Calculated properties

crystal	space group	system	expt.	method	remark	result
Ga₆P₃As₂Sb	Pm, no. 6	-	-	hybrid DFT (HSE06)	-	computed largest energy gap near the Fermi level 1.217 eV; computed energy gap between occupied and unoccupied states 1.217 eV
Mg2AgGaSe4	I-42m	-	-	SevenNet-l3i5 (machine-learned potential)	-	volume per atom 26.5 A^3/atom
BiMoTi₄(010)	C2/m, no. 12	film 6.8 angstroms in thickness	-	DFT (r2SCAN)	-	work function 3.42 eV
Al₂CuCo	Fm-3m, no. 225	Li replacing Cu (LiCu), sublattice concentration 1/8	-	WC	-	electronic density of states near the Fermi level (within about 0.4 eV) 0.512 states/eV per atom
PtZnLa₂O₆(010)	P2₁/c, no. 14	film 8.6 angstroms in thickness	-	DFT (r2SCAN)	-	E_vac − E_CBM 4.66 eV
Pd₃CaSi₂	Imm2, no. 44	Y replacing Ca (YCa) (site 2 of 2), sublattice concentration 1/6	-	DFT (r2SCAN)	-	substitutional energy -0.04 eV
Li₈S₃O	Pm-3m, no. 221	-	-	DFT (PBEsol)	-	ΔEf -1.41 eV/atom
MnPt6Ni5	P2/m	-	-	DFT (PBEsol)	-	polycrystalline longitudinal sound velocity 4.711 km/s; transverse sound velocity vt of the polycrystalline aggregate 2.466 km/s; Debye characteristic temperature from elastic data 349.6 K
Zn2SiO4-V	Imma	Co substituting for Zn (site 2 of 3), 1 in 8	-	DFT (LDA)	doubtful: it includes the strain energy of another functional's geometry	substitutional energy 2.25 eV
Pt₂MnTa(100)	I4/mmm, no. 139	film 7.7 angstroms in thickness	-	hybrid DFT (HSE06)	-	magnetization M 0.91 Bohr magnetons per atom
AlGaCaS₄	C2/c, no. 15	Sn replacing Ga (SnGa), sublattice concentration 1/6	-	DFT (PBEsol)	-	net spin magnetic moment per cell 0.991 Bohr magnetons; highest spin moment of any atom 0.172 Bohr magnetons
MoNCl₃	P-1, no. 2	two-dimensional crystal, number of layers: 1	-	rVV10	-	E_vac − E_CBM 6.13 eV
Al₄In₃AsSb₆	R3m, no. 160	neutral In-site vacancy (VIn) (next to 1 As and 3 Sb), 42-atom simulation cell, with respect to the elemental phases	-	DFT (LDA)	doubtful: it includes the strain energy of another functional's geometry	defect formation enthalpy ΔHf 2.37 eV
Na2CN2	C2/m	-	-	HSE12s	-	volume per atom 13.0 A^3/atom
WMo₃SeS₇	Cm, no. 8	-	-	rVV10	-	computed band gap 0.82 eV
MgSc2Sn2	P4/mbm	(100) surface, 11.1 Å film	-	DFT (LDA)	-	work function 3.52 eV
SnSr₂O₄	P4₂/ncm, no. 138	Ga replacing Sn (GaSn), sublattice concentration 1/4	-	DFT (PBEsol)	-	net spin magnetic moment per cell 1 Bohr magnetons; highest spin moment of any atom 0.185 Bohr magnetons
CoWGe(10-10)	P-62m, no. 189	film 10.4 angstroms in thickness	-	DFT (r2SCAN)	doubtful: the cells may differ in a second way, such as a distortion that only some of them made, so their differences needn't come from the stated change	electronic density of states near the Fermi level (within about 0.2 eV) 0.491 states/eV per atom; spin polarization ratio near the Fermi energy 0.18 %; highest spin moment of any atom 1.345 Bohr magnetons
Ru3CuNiAl5	Pm	-	-	r²SCAN+rVV10	doubtful: it includes the strain energy of another functional's geometry	ΔH_mix relative to Ru₃Ni₂Al₅ (P2/m) and Ru₃Cu₂Al₅ (P2/m) -3.006 meV per atom
Ti2InS	R3m	Se substituting for S, 1 in 7	-	BLYP	-	electronic density of states near the Fermi level (within about 0.4 eV) 0.809 states/eV per atom
InAlBSb3	Imm2	neutral Sb-on-Al antisite, 30-atom cell	-	DFT (LDA)	-	electronic density of states near the Fermi level (within about 0.4 eV) 0.230 states/eV per atom
Zn₄Ir₄Y₃LaCa₄	C2, no. 5	-	-	SevenNet-l3i5 (machine-learned potential)	-	ΔEf -0.51 eV/atom
BiMnCsCl₆	P312, no. 149	neutral Cl-site vacancy (VCl), 27-atom simulation cell, with respect to the elemental phases	-	hybrid DFT (HSE06)	-	defect formation enthalpy ΔHf 2.73 eV
AgAu₅Sb	P4/mmm, no. 123	-	-	DFT (r2SCAN)	-	unit cell dimension a 4.079 Å; unit cell dimension c 8.284 Å
AlFeRuTa	F-43m, no. 216	Mn replacing Fe (MnFe), sublattice concentration 1/8	-	DFT (r2SCAN)	-	unit cell dimension a 6.028 Å; average distance from the impurity site to the 8 nearest atoms 2.610 Å; ΔV/V (per-atom volumes) 0.231 %
K2SrZn2S4	C2/m	(010) surface, 8.0 Å film	-	DFT (PBEsol)	-	E_vac − E_CBM 2.70 eV
ScAgTe2	P2/m	neutral Ag-on-Te antisite (site 2 of 2), 32-atom cell, from the pure elements	-	DFT (PBEsol)	-	defect formation enthalpy ΔHf 2.10 eV
chalcopyrite SnCdAs₂	-	-	band gap 0.26 eV (chalcopyrite, 0 K)	HISS	-	computed largest energy gap near the Fermi level 0.546 eV; computed energy gap between occupied and unoccupied states 0.546 eV
Pt₂RhY	P4/mmm, no. 123	neutral Y-site vacancy (VY), 32-atom simulation cell, with respect to the elemental phases	-	DFT (PBEsol)	-	defect formation enthalpy ΔHf 5.37 eV
Bi₂AuTe(11-20)	R-3m, no. 166	film 8.3 angstroms in thickness	-	SOGGA	-	surface energy γ 0.60 J m⁻²
ordered CdSe₀.₃₇₅Te₀.₆₂₅	Cm, no. 8	Mn replacing Cd (MnCd) (site 5 of 5), sublattice concentration 1/16	-	rMS-RPBEl	-	net spin magnetic moment per cell 4.997 Bohr magnetons; highest spin moment of any atom 4.390 Bohr magnetons
Ge5Si	P-1	Ga substituting for Ge (site 5 of 5), 1 in 20	-	DFT (LDA)	-	computed energy gap between occupied and unoccupied states 0.000 eV